1. Hf2V3Co intermetallic in R-3m, at 5 GPa: DFT-LDA density of states within about 0.2 eV of the Fermi level 0.842 states/eV per atom
2. cesium thallium arsenide Cs4TlAs3 in Pmm2: DFT (r2SCAN) density of states within about 0.2 eV of the Fermi level 0.372 states/eV per atom
3. Ru6PtNi2 intermetallic in P-3m1, at 3 GPa: r2SCAN+SOC density of states within about 0.2 eV of the Fermi level 1.220 states/eV per atom
4. copper oxide CuO in P4_2/mmc, +1.5% shear strain between [001] and [100]: LAK density of states within about 0.2 eV of the Fermi level 0.538 states/eV per atom, mean Fermi velocity 3.033 10⁵ m/s
5. HfPd intermetallic in P4/nmm: MS-PBEl density of states within about 0.2 eV of the Fermi level 0.864 states/eV per atom, mean Fermi velocity 2.731 10⁵ m/s
6. HfAu5 intermetallic in Cmmm, on the lattice of HfRh5: HSEsol density of states within about 0.2 eV of the Fermi level 0.351 states/eV per atom
7. Ta2Al3Ti2 intermetallic in R-3m: DFT (r2SCAN) density of states within about 0.2 eV of the Fermi level 0.835 states/eV per atom
8. Co2Pt5Ni3 intermetallic in C2/m, +1.6% biaxial strain in the (001) plane: DFT (r2SCAN) density of states within about 0.2 eV of the Fermi level 0.868 states/eV per atom, spin polarisation near the Fermi level -61.89 %, largest spin moment on one atom 2.178 μB
9. barium lanthanum palladium phosphide BaLaPd2P2 in P-3m1: DFT (r2SCAN) density of states within about 0.2 eV of the Fermi level 0.244 states/eV per atom
10. titanium molybdenum germanide Ti2MoGe6 in C222: TASK density of states within about 0.2 eV of the Fermi level 0.286 states/eV per atom
11. TiSnSSe3 in Cm: MVS density of states within about 0.2 eV of the Fermi level 0.158 states/eV per atom
12. W in Im-3m: LDA+SOC density of states within about 0.2 eV of the Fermi level 0.429 states/eV per atom, mean Fermi velocity 7.892 10⁵ m/s